Task: estimate the PBEsol on HSE06 geometries result for the complex formed by substitutional aluminum on the zirconium site and substitutional chlorine on the oxygen site in m-zirconia (charge -1, spin 1/2, on the O site with 3 Zr at a mean 2.09 Å, about C1 symmetry, nucleus: Zr with 7 O at 2.07 to 2.27 Å, 3.19 Å from the atom with the most spin).
Answer: net spin within the atom's Voronoi cell 0.154 electrons

Q: What does optB88-vdW//rev-vdW-DF2 give for CH2CCH2* → CH2CCH* + H* on Co(0001) (remark: the same calculation in rev-vdW-DF2 missed its lab check; the program warned about an electronic state; the saddle is mainly another motion than the bond's breaking)?
A: The activation barrier relative to the adsorbed reactant is 0.33 eV.

Task: estimate the r²SCAN result for aluminum arsenide [F-43m] (fully relaxed (111)[-1-12] shear deformation).
Answer: d(Al–As) of the most stretched bond at shear strain γ = 0% 2.457 Å, d(Al–As) of the most stretched bond at shear strain γ = 1.4% 2.458 Å, d(Al–As) of the most stretched bond at shear strain γ = 3.5% 2.459 Å, d(Al–As) of the most stretched bond at shear strain γ = 7% 2.462 Å, d(Al–As) of the most stretched bond at shear strain γ = 10.5% 2.469 Å and d(Al–As) of the most stretched bond at shear strain γ = 14% 2.479 Å

Q: What does B3LYP-D4/C-PCM give for the aqueous cleavage of the Si-O bond of Si(C(CH3)3)(OH)2-OSiH3 (a cluster model of a low-k film or a silane's monolayer) by water (3 further explicit waters, in pure water, associative path) (remark: this method missed its lab check)?
A: The ΔG(lower → upper point) at T = 25 °C using the barrier-determining pair from ωB97M-V is 127.2 kJ/mol.

Task: estimate the HISS result for N_O near the Al2O3/Al0.25Ga0.75N(0001) interface (0.7 Å into the amorphous Al2O3 from interface 1, the Ga face, (0001), of Al0.25Ga0.75N against Al2O3, at a site bonded to 2 Al + 1 Ga, Fermi level at the VBM of Al0.25Ga0.75N, against N2 molecules and O2 molecules) (remark: one site in one model; not checked against measurements).
Answer: formation energy of the +3 charge state 1.96 eV, formation energy of the +2 charge state 2.58 eV, formation energy of the +1 charge state 3.59 eV, formation energy of the 0 charge state 5.20 eV and formation energy of the -1 charge state 8.19 eV

Task: estimate the r2SCAN on HSE06 geometries result for the complex formed by substitutional silicon on the aluminum site and substitutional silicon on the aluminum site in α-alumina (charge -1, spin 1/2, about C3 symmetry, nucleus: Al with 6 O at 1.84 to 2.03 Å, 3.16 Å from the atom with the most spin, mean of 3 alike) (remark: this charge is never the stable one).
Answer: ²⁷Al C_Q 2.36 MHz and net spin within the atom's Voronoi cell 0.003 electrons

Q: What does r2SCAN+rVV10 give for the band of the Si-O stretch of OH bonded to Si (mixed with the rock of CH3 bonded to C; motion of the slab's own bonds; the higher in wavenumber of 2 such; 2 modes per cell) at the reacting site after the step O-SiMe3* + ZnEt2 → O-ZnEt* + SiMe3Et (earlier: SiMe3(NMe2) binds at O-H and loses NMe2 as HNMe2) on α-cristobalite SiO2(101) surface with 4.9 single silanol groups per nm² (slab model with a cell area of 1.6 nm²) (remark: the product may have lower forms)?
A: The average length of the bonds undergoing the stretching vibration is 1.627 Å, the axial component of the bond's Cartesian interatomic force constant is 26.5 eV/Å² and the portion of the band attributable to the stated motion is 40 %.

Task: estimate the r2SCAN + T-matrix and Boltzmann transport result for substitutional niobium on the indium site in ZB indium arsenide (charge state +1, 1 unpaired electron, free-carrier scattering neglected, defect concentration 1 × 10²⁰ cm⁻³) (remark: this method missed its lab check on dopants that give free carriers; the defect's scattering is probably a little low; leaves out scattering by the defect's spin or reorientation; the host's gap nearly or wholly closes in this functional; sensitive to a small gap between the defect's levels).
Answer: mode-averaged phonon-defect scattering rate at ν = 0.5 THz 0.14 ns⁻¹, mode-averaged phonon-defect scattering rate at ν = 1 THz 5.7 ns⁻¹, mode-averaged phonon-defect scattering rate at ν = 1.5 THz 43 ns⁻¹ and mode-averaged phonon-defect scattering rate at ν = 2 THz 55 ns⁻¹

Task: estimate the r²SCAN result for GaN (P63mc) with Sb on 1.39% of the N sites (6.1×10²⁰ cm⁻³) (periodic array of neutral dopants, at the undoped r2SCAN lattice, no spin-orbit coupling) (remark: not checked against measurements).
Answer: number of free carriers per dopant atom in the host bands 0.00

Q: What does HSE06 on r2SCAN geometries give for the P63mc phase of ZnO incorporating 2.6×10²¹ P atoms per cm³ in place of 6.25% of its Zn atoms (neutral dopants repeated periodically, r2SCAN lattice constants of the undoped host, site symmetry m (C_s), SOC neglected) (remark: not checked against measurements; the valence band edge is ill-defined)?
A: The computed band center of the P p-derived in-gap state above the valence band edge is 0.36 eV, the computed onset of the P p impurity band in the band gap, measured from the valence band top is 0.25 eV, the computed top of the P p impurity level in the band gap, relative to the valence band maximum is 0.43 eV, the electron occupancy of the P p-derived defect level in the gap is 100 % and the fraction of the P p level in the band gap residing on P is 30 %.

Q: What does GGA-PBEsol give for the band of the antisymmetric C-H stretch of CH3 bonded to N (the higher in wavenumber of 2 such; 9 modes per cell) at the reacting site after the step HfCp(NMe2)3 → Hf(C5H5)(NMe2)2* + NMe2* on unpassivated Si(100) reconstructed into asymmetric dimers with p(2×2) periodicity (slab model with a cell area of 1.2 nm²) (remark: the product may have lower forms)?
A: The average length of the bonds undergoing the stretching vibration is 1.107 Å.

Task: estimate the PBEsol + harmonic transition-state theory on rescaled r2SCAN geometries and vibrations result for fluorine interstitial migration in vanadium disilicide [P6222] (slowest axis, ∥ (001) plane) (remark: not checked against measurements; most of the impurity would be trapped at vacancies, so a measured diffusivity would be lower; reaching this path from the most stable site may cost more).
Answer: base-10 logarithm of the diffusivity D (m²/s) at 100 °C -13.7, base-10 logarithm of the diffusivity D (m²/s) at 400 °C -10.5, base-10 logarithm of the diffusivity D (m²/s) at 800 °C -9.0, diffusion activation energy Q (from the slope of the Arrhenius plot at 400 °C) 0.54 eV and log₁₀ of the diffusivity prefactor in m²/s at 400 °C -6.4

Task: estimate the r²SCAN result for hafnium nitride [Fm-3m] (tensile axis ∥ [110], all other σ_ij = 0).
Answer: deformation energy ΔE at 15% strain in tension 236.0 meV/atom and deformation energy ΔE at 17.5% strain in tension 305.1 meV/atom

Task: estimate the HSE06-D3(BJ) on r2SCAN+rVV10 geometries result for a single HCl molecule on freestanding single-layer 1H-MoS2 with a V_MoS6 vacancy complex (one Mo and all six neighbouring S removed) (in the physisorbed state) (remark: the molecule can also react with the sheet).
Answer: total magnetic moment μ_tot (spin contribution) 6 μB, magnitude of the strongest oppositely oriented atomic moment, PAW-sphere integration 0.26 μB, magnitude of the largest atomic moment in its PAW sphere 1.14 μB and computed zone-center energy gap in a periodic sheet of 74 atoms 0.67 eV

Task: estimate the HSE06 on r2SCAN geometries result for an O atom (bonded to 3 In and 1 Ga; 2.70 Å from the defect) at interstitial H (charge +1; as a hydroxyl; nearest metals In at 2.5 Å, In at 2.5 Å, In at 2.6 Å, In at 2.9 Å and Ga at 3.0 Å) in amorphous InGaO_x (In/Ga = 2/1) (remark: such values missed their lab check; a learned potential made the glass; the sign means little, as η is near 1).
Answer: ¹⁷O quadrupole coupling constant (C_Q) 2.36 MHz

Q: What does PBEsol on r2SCAN geometries give for Mg_Ru in a-Ru70Ta30 (mean value over the sites sampled) (remark: not checked against measurements; a learned potential made the glass; only 1 site gave a value; sites were chosen for an easy hop of the host's atom)?
A: The binding energy with an adjacent ruthenium vacancy, positive when binding is favorable is 0.32 eV and the vacancy-mediated migration barrier into an adjacent Ru vacancy is 0.07 eV.

Q: What does HSE give for substitutional gold on the aluminum site in 2H-aluminum nitride (charge +1, spin 3/2, about C3v symmetry, nucleus: N with 4 Al at 1.87 to 1.90 Å, 4.8 Å from the atom with the most spin, mean of 6 alike)?
A: The isotropic ¹⁴N hfcc is 0.76 MHz, the dipolar hyperfine coupling T of ¹⁴N (A∥ = A_iso + 2T) is 0.54 MHz, the ¹⁴N nuclear quadrupole coupling constant is -0.04 MHz, the net spin within the atom's Voronoi cell is 0.026 electrons, the net s-electron spin within the atom's projector augmented-wave sphere is 0.001 electrons and the atomic p spin population ρ_p (PAW sphere) is 0.020 electrons.

Task: estimate the rev-vdW-DF2//r2SCAN+rVV10 result for the reaction AlMe3 → AlMe2* + Me* (dissociative adsorption) on rutile TiO2(110), clean surface (1.15 nm² simulation cell) (remark: not checked against measurements; other bonds change too; sensitive to the slab's thickness).
Answer: product energy referenced to the separated reactants -1.42 eV

Q: What does r2SCAN+rVV10 give for an unsupported 8-cation-layer HfO2 (201) slab cleaved from the antipolar Pbca phase (hkl in the 10.0 × 5.2 × 5.0 Å cell setting, 3 H2O/74 Å² adsorbed on each face) (remark: not checked against measurements; sensitive to the arrangement of H)?
A: The magnitude of the vacuum potential step across the slab is 0.37 eV and the IE shift vs. bare film (from bulk E_v, avg. of both faces) is 0.67 eV.

Task: estimate the RPBE ΔSCF on r2SCAN+rVV10 geometries result for a Co atom (bonded to 5 C, and to 4 Mo of the surface) of intact adsorbed CoCp2 on bare Mo(110) surface (surface coverage 0.89 nm⁻²) (remark: not checked against measurements; partly dissociated, with a bond stretched by over 18%; less sure for a transition metal in a compound).
Answer: core-level Co 2p3/2 binding-energy shift (relative to Co bonded to 7 C in gaseous CoCp(CO)2, after adding the adsorbate-free surface's work function) -3.23 eV

Task: estimate the r2SCAN on HSE06 geometries result for substitutional cobalt on the boron site in cubic boron nitride (charge state 0, S = 1, approximately Cs symmetry).
Answer: total spin population on the B atoms 0.07 electrons, total spin population on the Co atoms 1.53 electrons and total spin population on the N atoms 0.40 electrons

Q: What does r²SCAN give for Ta at the Rh/β-Si3N4 coincidence phase boundary, (111) plane of Rh against (0001) plane of β-Si3N4 (most stable site, solute coverage 1 atom per 1.56 nm², 25:3 coincidence cell, 30° rotation, Si3N4 strained 2% and 2%) (remark: an idealized interface, with no sites tried inside the Si3N4)?
A: The shortest Ta-N distance from the solute is 2.02 Å, the shortest Ta-Rh distance from the solute is 2.64 Å, the Bader charge of the Ta solute is 1.80 e, the Hirshfeld spin moment of the Ta solute is 0.00 μB and the site volume of the Ta solute from Voronoi tessellation is 14.3 Å³.

Q: What does harmonic transition-state theory on rev-vdW-DF2 give for the reaction Al(CH3)F* → Al(CH3)* + F* on Al-terminated D023-ZrAl3(110) (remark: this method missed its lab check on barriers)?
A: The log10 k_fwd (s⁻¹) at 200 °C is 8.5, the log10 k_fwd (s⁻¹) at 300 °C is 9.3, the log10 k_fwd (s⁻¹) at 400 °C is 9.9 and the log10 of the backward rate constant in site⁻¹ s⁻¹ at 300 °C and unit coverages is 10.7.

Task: estimate the r2SCAN on HSE06 geometries result for the complex formed by substitutional iron on the gallium site and substitutional lithium on the gallium site in monoclinic gallium oxide (charge -1, spin 2, on the Ga site with 4 O at a mean 1.84 Å and the Ga site with 6 O at a mean 2.00 Å, about C1 symmetry, nucleus: Fe with 6 O at 1.70 to 2.12 Å, part of the defect and with the most spin) (remark: transition-metal guests' couplings missed their lab check; the orbital term is left out, and may be large).
Answer: isotropic hyperfine constant a of iron-57 -15.2 MHz and anisotropic ⁵⁷Fe hyperfine coupling constant b (A∥ = a + 2b) -4.43 MHz